DFT results

cubic hafnium dodecaboride (HfB<sub>12</sub>) in Fm-3m; r²SCAN (remark: without LO-TO splitting); top optical phonon 1112 cm-1